Within PBE0-D3(BJ)//ωB97X-D3(BJ), the gas-phase dissociative ionization e⁻ + AuCl(PMe3) → AuCl + PMe3⁺ + 2 e⁻ (remark: not checked against measurements) is found to have a thermochemical threshold energy at 0 K of 10.76 eV.
the gas-phase dissociative ionization e⁻ + YCl2(OEt) → YCl(OEt)⁺ + Cl + 2 e⁻ was studied in r2SCAN-D4//ωB97X-D3(BJ) (remark: not checked against measurements), where its thermochemical threshold energy at 0 K equals 11.15 eV.
the gas-phase dissociative electron attachment e⁻ + ZnMe2 → ZnMe⁻ + CH3 was studied in B2GP-PLYP-D3(BJ)//ωB97X-D3(BJ) (remark: not checked against measurements), where its thermochemical threshold energy at 0 K equals 2.31 eV.
the gas-phase dissociative ionization e⁻ + BCl2(OH) → BCl(OH) + Cl⁺ + 2 e⁻ was studied in ωB97M-V//ωB97X-D3(BJ) (remark: not checked against measurements), where its thermochemical threshold energy at 0 K equals 18.21 eV.
Within ωB97M-V//ωB97X-D3(BJ), the dissociative attachment process e + RuOF3 → F⁻ + RuOF2 in the gas phase (remark: not checked against measurements) is found to have a thermochemical threshold energy at 0 K of -0.41 eV.
the gas-phase dissociative electron attachment e⁻ + nPrOH → CH3CH2CHOH⁻ + H (parent molecule: 1-propanol) was studied in B2GP-PLYP-D3(BJ)//ωB97X-D3(BJ) (remark: not checked against measurements), where its thermochemical threshold energy at 0 K equals 4.13 eV.
Within ωB97M-V//ωB97X-D3(BJ), the gas-phase dissociative ionization e⁻ + SiMe2(tBu) → SiMe(tBu) + CH3⁺ + 2 e⁻ (remark: not checked against measurements) is found to have a thermochemical threshold energy at 0 K of 12.37 eV.
the gas-phase ion-pair formation e⁻ + Ta(NEt)H3 → TaH3⁻ + NEt⁺ (rearranged) + e⁻ was studied in CCSD(T)//ωB97X-D3(BJ) (remark: not checked against measurements), where its thermochemical threshold energy at 0 K equals 12.83 eV.
Within PBE0-D3(BJ)//ωB97X-D3(BJ), the gas-phase dissociative electron attachment e⁻ + MgH(NMe2) → Mg(NMe2) + H⁻ (remark: not checked against measurements) is found to have a thermochemical threshold energy at 0 K of 2.19 eV.
Within PBE0-D3(BJ)//ωB97X-D3(BJ), dissociative ionization of gas-phase ScCl3(CO) by electron impact to give ScCl2(CO)⁺ + Cl + 2e⁻ (remark: not checked against measurements) is found to have a thermochemical threshold energy at 0 K of 11.85 eV.
the gas-phase dissociative ionization e⁻ + Te(iPr)F → Te(iPr) + F⁺ + 2 e⁻ was studied in PBE0-D3(BJ)//ωB97X-D3(BJ) (remark: not checked against measurements; a structure keeps a stray imaginary mode), where its thermochemical threshold energy at 0 K equals 20.91 eV.
Within PBE0-D3(BJ)//ωB97X-D3(BJ), the gas-phase dissociative ionization e⁻ + SiMe3(OPh) → SiMe2(OPh) + CH3⁺ + 2 e⁻ (remark: not checked against measurements) is found to have a thermochemical threshold energy at 0 K of 13.82 eV.
the formation of the ReF5⁺/F⁻ ion pair in electron collisions with free ReF6 molecules was studied in PBE0-D3(BJ)//ωB97X-D3(BJ) (remark: not checked against measurements), where its thermochemical threshold energy at 0 K equals 10.93 eV.
Within ωB97M-V//ωB97X-D3(BJ), H atom elimination from CH2FCl upon gas-phase electron capture to leave the CHFCl⁻ anion (remark: not checked against measurements) is found to have a thermochemical threshold energy at 0 K of 3.03 eV.
Within r2SCAN-D4//ωB97X-D3(BJ), the gas-phase ion-pair formation e⁻ + Ti(MeCp)Cl3 → TiCl3⁻ + MeCp⁺ + e⁻ (remark: not checked against measurements; a ground state's spin is unsure) is found to have a thermochemical threshold energy at 0 K of 9.21 eV.
Within B2GP-PLYP-D3(BJ)//ωB97X-D3(BJ), the gas-phase dissociative ionization e⁻ + MnMe2 → MnMe⁺ + CH3 + 2 e⁻ (remark: not checked against measurements) is found to have a thermochemical threshold energy at 0 K of 9.28 eV.
Within r2SCAN-D4//ωB97X-D3(BJ), the gas-phase dissociative electron attachment e⁻ + HfCp2Cl2 → HfCp2Cl + Cl⁻ (remark: not checked against measurements) is found to have a thermochemical threshold energy at 0 K of 1.03 eV.
Within B2GP-PLYP-D3(BJ)//ωB97X-D3(BJ), the gas-phase dissociative ionization e⁻ + SiHBrI → SiHBr + I⁺ + 2 e⁻ (remark: not checked against measurements) is found to have a thermochemical threshold energy at 0 K of 12.23 eV.
H atom elimination from IrH(PF3) upon gas-phase electron capture to leave the Ir(PF3)⁻ anion was studied in PBE0-D3(BJ)//ωB97X-D3(BJ) (remark: not checked against measurements; a ground state's spin is unsure), where its thermochemical threshold energy at 0 K equals 1.54 eV.
Within r2SCAN-D4//ωB97X-D3(BJ), the gas-phase dissociative ionization e⁻ + VI3 → VI2⁺ + I + 2 e⁻ (remark: not checked against measurements; includes a large, rough spin-orbit shift) is found to have a thermochemical threshold energy at 0 K of 10.60 eV.
Within B2GP-PLYP-D3(BJ)//ωB97X-D3(BJ), the Mo(CF3)Cl4 + Cl⁺ + 2e⁻ channel in the electron ionization of gas-phase Mo(CF3)Cl5 (remark: not checked against measurements) is found to have a thermochemical threshold energy at 0 K of 14.62 eV.
gas-phase dissociative electron capture by [NbF5]2 to give NbF5 and the NbF5⁻ anion was studied in PBE0-D3(BJ)//ωB97X-D3(BJ) (remark: not checked against measurements), where its thermochemical threshold energy at 0 K equals -1.01 eV.
Within ωB97M-V//ωB97X-D3(BJ), dissociative ionization of gas-phase CHClBrI by electron impact to give CClBrI⁺ + H + 2e⁻ is found to have a thermochemical threshold energy at 0 K of 11.66 eV.
Within CCSD(T)//ωB97X-D3(BJ), the gas-phase dissociative ionization e⁻ + GeH2F → GeH2⁺ (as loosely held pieces) + F + 2 e⁻ (remark: not checked against measurements) is found to have a thermochemical threshold energy at 0 K of 13.08 eV.